As vacancy with extra O near the As-terminated In0.5Ga0.5As(001)/Al2O3 interface, depth 1.1 Å in the In0.5Ga0.5As, upper As-terminated (001) face against Al2O3, interface 1
functional: HSE06
remark: one site in one model; includes a wider rearrangement of the stack; this method missed its lab check
defect transition level (+1/-1) above EV of In0.5Ga0.5As: 0.32 eV

cubic In2O3, hafnium substituting for indium adjacent to nitrogen substituting for oxygen (Hf_In–N_O), charge 0, C1 symmetry, local vibrational mode: the only one
functional: r2SCAN
proportion of the vibrational mode's kinetic energy localised on the nitrogen of the defect: 0.71
fractional contribution of a nearby oxygen atom to the kinetic energy of the mode (greater of 2 such contributions): 0.07
fraction of the mode's kinetic energy on a nearby O atom (smaller contribution of 2 such atoms): 0.06
angular deviation from ⟨110⟩ of the motion of the nitrogen atom in the defect: 8 °

bare anatase TiO2(101), S atom (bonded to 2 H, and to Ti of the surface; donating 2 H bonds to O) of intact adsorbed H2S, coverage 0.86 per nm²
functional: HSE06 ΔSCF on r²SCAN+rVV10 geometries
remark: its lab check passed, but had no case like this
S 2p3/2 core ionization energy (relative to the vacuum level of the surface with no adsorbate, calibrated using one experimental peak): 169.37 eV

perovskite SrZrO3/BaZrO3 (111) superlattice, alternating 2 and 2 cation layers, stress-free, space group P-1
functional: HSE06 on r²SCAN+rVV10 geometries
remark: not checked against measurements
theoretical energy band gap: 5.0 eV

SiC (P63mc, hexagonal), V substituting for Si at an a-type threading edge dislocation (TED), 4H form, slip vector 1/3⟨11-20⟩ on (1-100), line sense along [0001], best core structure found by energy, defect repeat distance along the line 10.1 Å
functional: r2SCAN
remark: this method missed its lab check in Si; an electronic state is unsure; may not be converged with the cell's size; a better reconstructed core would probably bind less
segregation energy from the bulk (charge state 0) to the dislocation core (charge state -1), Fermi level at mid-gap, sign chosen so that positive means attraction: 2.57 eV
dislocation binding energy of the defect with charge +1, positive if attractive: 2.29 eV
dislocation binding energy of the defect with charge 0, positive if attractive: 2.50 eV
dislocation binding energy of the defect with charge -1, positive if attractive: 3.02 eV

hydrolytic cleavage of the silicon–germanium bond of the SiGe model compound Si(OH)3-Ge(GeH3)3 by H2O in an aqueous medium, associative pathway in pure water, 3 extra explicit H2O
functional: PBE0-D3(BJ)/SMD//B3LYP-D4
remark: this method missed its lab check; the change with temperature is unreliable; ωB97M-V's barriers for Ge and SiGe are far above those from measured etch rates
log10(k_Eyring/s⁻¹) per bond at 80 °C in pure water: 2.6
log10(k_Eyring/s⁻¹) per bond at 160 °C in pure water: 2.8

wurtzite AlN (P63mc), Se on N's site, net spin 0 μB at charge +1 and 1 μB at charge 0
functional: DD-r²SCAN + one-dimensional multiphonon theory with HSE06 coupling
remark: from an extrapolated curve; near or past the s-wave limit, so it only shows fast capture; such values missed their lab check badly, and real capture can be far faster
direct non-radiative multiphonon capture cross-section for electrons at 300 K, defect initially in charge state +1: 9.3e-13 cm²

Ti2AlN (P63/mmc, hexagonal), antimony hopping between interstitial positions
functional: r2SCAN
magnetic moment of the antimony atom in the minimum-energy configuration: 0 μB
ΔV_rel (ground state): 15.1 Å³
closest Sb-Ti contact in the lowest-energy structure: 2.81 angstrom
closest Sb-Al contact in the lowest-energy structure: 3.06 angstrom